An O atom (bonded to 2 In and 1 Ga at 1.88 to 2.20 Å) in amorphous InGaZnO4 (cooled at 3 K/ps) (defect-free, quenched sample 4) was studied in r2SCAN with semicore states (remark: such values missed their lab check; a learned potential made the glass), where its quadrupole coupling C_Q of ¹⁷O equals 5.53 MHz.